At the r²SCAN+rVV10 level, Sb₂OSeS [No. 12] shows a hole effective mass at 5° from the a axis of 0.61 m_0, a hole eff. mass (b direction) of 1.6 m_0 and a valence-band hole effective mass at an angle of 5° to the reciprocal axis c* of 2.1 m_0. According to DFT-r2SCAN, HfZr₂Ni₂Rh₂As₄ [No. 6] has a Drude plasma energy ħΩ_p of 2.02 eV, a √⟨v_F²⟩ of 1.90 ×10⁵ m/s, a product of electrical resistivity ρ and carrier mean free path λ of 25.1 ×10⁻¹⁶ Ω m², a lowest Drude plasma frequency of 1.39 eV, a plasma frequency along the direction where it is highest of 2.45 eV and a resistivity × MFP along the best axis of 18.5 ×10⁻¹⁶ Ω m². At the DFT-r2SCAN level, Bi₃In₄S₁₀ [No. 2] shows an electron effective mass m_e* at 5° from a of 0.33 m_0, an effective mass of electrons (24° from the normal to the a–c plane) of 0.38 m_0 and an electron effective mass along an axis tilted 7 degrees from [011] of 0.68 m_0. According to DFT-r2SCAN, BaCaPd [P21/m] has a mean Bader charge on barium atoms of 0.93 e, a mean Bader charge on calcium atoms of 1.19 e and a mean Bader charge on palladium atoms of -2.12 e. At the DFT-r2SCAN level, TiPd₆Cu₅ [No. 65] shows a mean ε2 over 800–2500 nm (interband only, no Drude term) of 41. According to r²SCAN + SOC, LuScS₂Br₂ [No. 25] has an E_g (r2SCAN+SOC) of 2.41 eV. At the DFT-r2SCAN level, Y₄SnC₂S [No. 187] shows a CIELAB lightness L* of 70, a color coordinate a* of 0.00, a CIELAB b* of 11 and a CIELAB chroma C* of 11. At the r²SCAN+rVV10 level, Ba3Au4Bi4 [Immm] shows a mean ε2 over 800–2500 nm (interband only, no Drude term) of 23.